| Compound | Space group | Functional | Result |
|---|---|---|---|
| Bi2GaIn4 | Cmmm | r2SCAN+rVV10 | distance between nearest indium atoms 3.12 Å; nearest-neighbour In–Ga distance 3.22 Å; nearest-neighbour Ga–Bi distance 3.27 Å |
| Au2Bi2Ge | P-1 | HSE | calculated energy band gap 0.00 eV |